{"formula": "Li4SrP2", "sg": "R-3m", "xc": "r2SCAN meta-GGA", "incompressibility [GPa]": 44}